Calculated properties

When Ge2SiC (R-3m) (at 0.5 GPa) is calculated with LDA, the electronic density of states near the Fermi level (within about 0.2 eV) is 0.200 states/eV per atom. We ran DD-RSH-CAM on Ga3Se2S (No. 156) (+1.5% (0001) biaxial strain, out-of-plane dimension fixed) and found that its theoretical band gap is 1.9 eV. When FePtPd3Cu3 (No. 25) is calculated with SevenNet-0 (machine-learned potential), the volume is 14 Å3/atom. When GaBPAs (R3m) is calculated with PBEsol (remark: without LO-TO splitting), the highest optical phonon frequency at Γ is 713 1/cm.